First-principles data

Crystal; Case; Theory; Remark; Computed change in the gap between the host-like VBM and CBM on doping [eV]
Si3Ge (P-4m2) doped with antimony to 2.5×10²⁰ cm⁻³ (2.08% of the germanium sites); ordered alloy, periodic array of neutral dopants, at the undoped r2SCAN lattice, no spin-orbit coupling; r²SCAN; the same calculation in HSE06 missed its lab check; -0.034
1.85 at.% Sb-substituted Si (Fd-3m, impurity density 9.2×10²⁰ cm⁻³); periodic array of neutral dopants, at the undoped r2SCAN lattice, no spin-orbit coupling; LAK on r2SCAN geometries; the same calculation in HSE06 missed its lab check; -0.024
heavily doped InGaZnO4 (R3m) in which 3.1×10²¹ germanium atoms per cm³ replace 25% of the gallium atoms; crystal with Ga and Zn in separate layers, periodic array of neutral dopants, at the undoped r2SCAN lattice, no spin-orbit coupling; r²SCAN; the same calculation in HSE06 missed its lab check; -0.178
heavily Hf-doped ZnO (P6₃mc) at a doping level of 5.9×10²⁰ cm⁻³ (1.39% of Zn replaced); periodic array of neutral dopants, at the undoped r2SCAN lattice, no spin-orbit coupling; r²SCAN; the same calculation in HSE06 missed its lab check; -0.028
Si3Ge (P-4m2) doped with bismuth to 2.5×10²⁰ cm⁻³ (0.694% of the silicon sites); ordered alloy, periodic array of neutral dopants, site beside 2 Si and 2 Ge, at the undoped r2SCAN lattice, site symmetry mm2, no spin-orbit coupling; TASK on r2SCAN geometries; "the same calculation in HSE06 missed its lab check; another form is close in energy, and other methods may prefer it"; -0.018
1.85 at.% Ga-substituted Si (Fd-3m, impurity density 9.2×10²⁰ cm⁻³); periodic array of neutral dopants, at the undoped r2SCAN lattice, no spin-orbit coupling; HSE06 on r2SCAN geometries; this method missed its lab check; -0.146
Ge (Fd-3m) with Te on 0.781% of the Ge sites (3.4×10²⁰ cm⁻³); periodic array of neutral dopants, at the undoped r2SCAN lattice, no spin-orbit coupling, conduction band edge taken at L; r²SCAN; "the same calculation in HSE06 missed its lab check; the band edge that is followed isn't the host's outermost in this method; its carriers are neither clearly free nor bound"; -0.022
Ge (Fd-3m) substitutionally doped with 1.4×10²¹ cm⁻³ B (3.12 at.%); periodic array of neutral dopants, at the undoped r2SCAN lattice, no spin-orbit coupling, conduction band edge taken at L; HSE06 on r2SCAN geometries; "this method missed its lab check; the band edge that is followed isn't the host's outermost in this method"; -0.089
InGaZnO4 (R3m) with W on 11.1% of the Ga sites (1.4×10²¹ cm⁻³); crystal with Ga and Zn in separate layers, periodic array of neutral dopants, at the undoped r2SCAN lattice, site symmetry m, no spin-orbit coupling; TASK on r2SCAN geometries; "the same calculation in HSE06 missed its lab check; another form is close in energy, and other methods may prefer it"; 0.043
2H-MoSe2 (P63/mmc) with V on 2% of the Mo sites (3.2×10²⁰ cm⁻³); bulk layered crystal, periodic array of neutral dopants, at the undoped r2SCAN+rVV10 lattice, no spin-orbit coupling; r2SCAN on r2SCAN+rVV10 geometries; the same calculation in HSE06 missed its lab check; -0.026
In-doped β-Ga2O3 (C2/m, 2.5% of Ga sites substituted, 9.5×10²⁰ cm⁻³); periodic array of neutral dopants, site beside 6 O, at the undoped r2SCAN lattice, no spin-orbit coupling; r²SCAN; the same calculation in HSE06 missed its lab check; 0.017
heavily doped InP (F-43m) with 1.56% substitution of In by Be ([Be] = 3.1×10²⁰ cm⁻³); periodic array of neutral dopants, at the undoped r2SCAN+rVV10 lattice, no spin-orbit coupling; r²SCAN; the same calculation in HSE06 missed its lab check; 0.004
Ge (Fd-3m) substitutionally doped with 1.4×10²¹ cm⁻³ C (3.12 at.%); periodic array of neutral dopants, at the undoped r2SCAN lattice, no spin-orbit coupling, conduction band edge taken at L; HSE06 on r2SCAN geometries; "this method missed its lab check; other states lie between the host-like edges; the band edge that is followed isn't the host's outermost in this method"; -0.119
4H-SiC (P63mc) with B on 2.08% of the Si sites (1.0×10²¹ cm⁻³); periodic array of neutral dopants, site beside 4 C (hexagonal), at the undoped r2SCAN lattice, site symmetry 3m, no spin-orbit coupling; r²SCAN; "the same calculation in HSE06 missed its lab check; another form is close in energy, and other methods may prefer it"; -0.026
Ge (Fd-3m) with B on 0.463% of the Ge sites (2.0×10²⁰ cm⁻³); periodic array of neutral dopants, at the undoped r2SCAN lattice, no spin-orbit coupling, conduction band edge taken at L; LAK on r2SCAN geometries; the same calculation in HSE06 missed its lab check; -0.011
cubic In2O3 (space group Ia-3) in which Al replaces 1.56% of the In atoms (4.8×10²⁰ cm⁻³); periodic array of neutral dopants, site beside 6 O, at the undoped r2SCAN lattice, site symmetry -3, no spin-orbit coupling; r²SCAN; "the same calculation in HSE06 missed its lab check; another form is close in energy, and other methods may prefer it"; 0.000